Computed values

| Formula | Symmetry | Theory | Result |
|---|---|---|---|
| LaCoN3 | Cmmm | DFT (r2SCAN) | net magnetization 0.0 μB/atom |
| tetragonal InCo2FeC | P4/mmm, no. 123 | DFT (r2SCAN) | Fermi-level DOS projected onto Fe 3d orbitals (per eV per Fe atom) 0.80; Fermi-level DOS projected onto Co 3d orbitals (per eV per Co atom) 0.80; Fermi-level DOS projected onto In 5s orbitals (per eV per In atom) 0.066; Fermi-level DOS projected onto In 5p orbitals (per eV per In atom) 0.13; Fermi-level DOS projected onto C 2p orbitals (per eV per C atom) 0.22 |